Computed values

DD-r2SCAN run on Si, platinum on a lattice site neighboring fluorine in an interstitial position, overall spin moment 1 μB when the defect charge is 0, 0 μB when it is -1, metastable arrangement when it is 0 (remark: from an extrapolated curve; such barriers missed their lab check, and real ones can be far lower) finished: E_b,n (classical, CC diagram, q = 0 before capture) = 0.42 eV, classical hole capture barrier at charge -1 from the configuration coordinate diagram = 0.44 eV
r2SCAN ΔSCF on HSE06 geometries run on amorphous InGaZnO4 with an amorphous SiO2 overlayer, O atom (bonded to 1 O at 1.45 Å and 2 Ga at 2.00 to 2.15 Å; 3.5 Å from the defect's centre; 5.2 Å into the amorphous InGaZnO4 from the interface) at a Ga vacancy with added 2 H (charge +1; 2.1 Å into the amorphous InGaZnO4 from the interface) in a stack (remark: atoms' shifts narrowly missed their lab check; one small model of the interface; includes a wider rearrangement of the stack; an unsure alignment; atoms move off their sites) finished: defect-induced shift in the O 1s binding energy of the same atom = 1.86 eV
DD-PBE0 on HSE06 geometries run on rutile GeO2 in P42/mnm, Cu on Ge's site, charge -2, spin 1/2, about C2h symmetry, nucleus: Ge with 6 O at 1.83 to 1.96 Å, 3.38 Å from the atom with the most spin, mean of 2 alike (remark: the sign means little, as η is near 1) finished: ⁷³Ge NQCC (eQV_zz/h) = -9.94 MHz
transition-state theory on RPBE with PBEsol's prefactor run on single magnesium adatom at an A-type step, with its square microfacet, on Pd(111) (remark: the same calculation in r2SCAN+rVV10 missed its lab check on barriers; the slab's magnetism may be an artefact; only a scale, as the barrier is under 3 kT) finished: adatom jump rate per path on the terrace at 25 °C = 1.8e+11 s⁻¹, adatom jump rate per path on the terrace at 100 °C = 3.2e+11 s⁻¹, adatom jump rate per path on the terrace at 250 °C = 6e+11 s⁻¹, adatom jump rate per path on the terrace at 400 °C = 8.6e+11 s⁻¹
PBEsol ΔSCF on r2SCAN geometries run on CuAu-I ordered In0.5Ga0.5As, zinc on the gallium site neighboring hydrogen in an interstitial position, In and Ga in alternate (001) planes (the real alloy is mostly random), charge 0, atom: As with 1 Zn at 2.39 Å, 1 Ga at 2.45 Å and 2 In at 2.61 Å, 2.4 Å from the defect (remark: such values missed their lab check; one k-point can split like atoms by about 0.3 eV) finished: ΔE_B(As 3d) relative to the perfect crystal = -0.16 eV
finite-field PBEsol run on (0001)-oriented α-Al2O3 with a hydroxylated surface (15.3 bridging OH sites/nm²), those unreacted O-H bonds that were held in place (19 per cell) around the step O-H* + SiH3(NSi2H6) → O-SiH3* + disilazane, A_cell = 1.4 nm² (remark: not checked against measurements; each bond is taken as a local mode) finished: total infrared stretching intensity before the reaction step, polarised perpendicular to the surface = 107 km/mol
harmonic transition-state theory on optB88-vdW//rev-vdW-DF2 run on CH3CH(CH3)OH* dissociation to CH3CH(CH3)O* and H* on the Rh(111) surface with 1.9 preadsorbed EtCp ligands per nm², lateral cell area: 1.57 nm² (remark: the same calculation in rev-vdW-DF2 missed its lab check on clean surfaces' barriers; any barrier to entering the layer is left out; may be too fast, as any rise to the separated fragments isn't counted) finished: log10(reaction probability per collision from the gas) at 300 °C, site blocking by the layer ignored = -1.3
PBEsol run on W diffusion along the Σ5 (210)[001] symmetric tilt grain boundary in fcc Ir (remark: the same calculation in r2SCAN missed its lab check) finished: total activation energy for diffusion along [001] = 3.12 eV, total activation energy for diffusion along [1-20] = 3.45 eV, minimum activation energy over directions, referenced to bulk diffusion = -2.04 eV, lowest grain-boundary diffusion activation energy relative to bulk, including the segregation energy = -2.15 eV
RPBE//rev-vdW-DF2 run on the reaction MoH2Cp2* → MoHCp2* + H* on Si-terminated Mo5Si3(110) (remark: the top lies below the separated reactants or products) finished: E_a,app (from the gas-phase reactant) = -0.06 eV
DD-r2SCAN run on α-quartz O2Si in P3_221, carbon on the oxygen site neighboring sodium in an interstitial position, charge-state-specific ground-state geometry (remark: not checked against measurements) finished: defect relaxation volume for q = 0 = 24.3 Å3
B2GP-PLYP-D3(BJ)//ωB97X-D3(BJ) run on gas-phase ion-pair formation e⁻ + Pt(CO)3(PMe3) → Pt(CO)2(PMe3)⁻ + CO⁺ + e⁻ (remark: not checked against measurements) finished: E_th (thermochemical, 0 K) = 14.32 eV
PBEsol on HSE06 geometries run on m-HfO2, lanthanum on the hafnium site neighboring lutetium on the hafnium site, charge -1, spin 1/2, about C1 symmetry, nucleus: Hf with 7 O at 2.03 to 2.30 Å, 3.97 Å from the atom with the most spin (remark: this charge is never the stable one; the isotropic part lacks core polarization) finished: isotropic hyperfine coupling constant of ¹⁷⁷Hf = 3.27 MHz, dipolar ¹⁷⁷Hf hyperfine coupling constant T (A∥ = a_iso + 2T) = 3.37 MHz